| Compound | Space group | System | Method | Remark | Result |
|---|---|---|---|---|---|
| theta-Al₂O₃ | C2/m | complex formed by an Al vacancy and a Ga-on-Al substitution (V_{Al}–Ga_{Al}), charge -2, spin 1/2, on the Al site with 4 O at a mean 1.77 Å and the Al site with 4 O at a mean 1.77 Å, about C1 symmetry, nucleus: Al with 6 O at 1.85 to 2.02 Å, 1.9 Å from the atom with the most spin | PBEsol on HSE06 geometries | - | ²⁷Al nuclear quadrupole coupling constant (NQCC) 3.20 MHz; spin density integrated over the atom's Voronoi cell -0.004 electrons |
| ordered Hf₀.₅Zr₀.₅O₂ | Pc | complex formed by an Y-on-Zr substitution and an Al-on-Zr substitution (Y_{Zr}–Al_{Zr}), polar orthorhombic phase, Hf and Zr in alternate (001) planes, charge -1, spin 1/2, about C1 symmetry, nucleus: Al with 6 O at 1.91 to 2.01 Å, part of the defect, 1.91 Å from the atom with the most spin | HSE06 | this charge is never the stable one | ²⁷Al nuclear quadrupole coupling constant (NQCC) -3.99 MHz; asymmetry parameter of the electric-field-gradient (EFG) tensor 0.73; spin density integrated over the atom's Voronoi cell -0.010 electrons; s-orbital spin population in the atom's PAW sphere -0.003 electrons; PAW-sphere p spin population of the atom -0.005 electrons; d-orbital spin population in the atom's PAW sphere -0.001 electrons |
| wurtzite AlN | P63mc | Ca on Al's site next to Ga on Al's site, charge 0, spin 1/2, about C1 symmetry, nucleus: Al with 4 N at 1.86 to 1.90 Å, 1.9 Å from the atom with the most spin | HSE06 | - | ²⁷Al nuclear quadrupole coupling constant (NQCC) 6.26 MHz; asymmetry parameter of the electric-field-gradient (EFG) tensor 0.67; spin density integrated over the atom's Voronoi cell -0.004 electrons; s-orbital spin population in the atom's PAW sphere -0.003 electrons; PAW-sphere p spin population of the atom -0.006 electrons; d-orbital spin population in the atom's PAW sphere 0.003 electrons |
| monoclinic ZrO2 | P21/c | Al on Zr's site next to Sc on Zr's site, charge -1, spin 1/2, about C1 symmetry, nucleus: Al with 6 O at 1.86 to 2.05 Å, part of the defect, 2.05 Å from the atom with the most spin | r²SCAN on HSE06 geometries | this charge is never the stable one | ²⁷Al nuclear quadrupole coupling constant (NQCC) 4.52 MHz; spin density integrated over the atom's Voronoi cell -0.008 electrons |